YHf2Fe9 [No. 166]
functional: r²SCAN
normalized volume derivative of the magnetic moment, (V/M)(dM/dV): 0.83
incompressibility K: 145 GPa

YTaN2 [No. 166]
functional: HSE
theoretical band-gap energy: 0.00 eV

Hf5Sn3S [No. 193]
functional: r²SCAN
volume-normalised absorption cross-section of a small spherical particle in water over 400–700 nm: 13 μm²/μm³
volume-normalised absorption cross-section of a small spherical particle in water over 700–1350 nm: 5.5 μm²/μm³

NdAgP4O12 [No. 14]
functional: HSE
remark: 4f levels left out
theoretical band-gap energy: 5.73 eV